Computed values

Within r2SCAN+rVV10, Sc₂VZn intermetallic in P4/mmm (on the lattice of Sc2NbZn) is found to have a near-Fermi-level density of states (DOS, window half-width ≈ 0.2 eV) of 1.044 states/eV per atom.

Within LDA, ordered Si₀.₅Sn₀.₅ in Cm (at 6 GPa) is found to have a near-Fermi-level density of states (DOS, window half-width ≈ 0.2 eV) of 0.055 states/eV per atom.

InB₂P₃ in P3m1 was studied in rev-vdW-DF2, where its near-Fermi-level density of states (DOS, window half-width ≈ 0.2 eV) equals 0.242 states/eV per atom.

Within r²SCAN, RuCu₂Al₃ intermetallic in P3̄m1 is found to have a near-Fermi-level density of states (DOS, window half-width ≈ 0.2 eV) of 0.293 states/eV per atom, a direction-averaged Drude plasma frequency of 5.188 eV, an unscreened plasma energy in the basal plane of 5.353 eV, an unscreened plasma frequency along c of 4.841 eV, a direction-averaged ρλ of 13.33 10⁻¹⁶ Ω m² and a resistivity–mean free path product in the basal plane of 12.56 10⁻¹⁶ Ω m².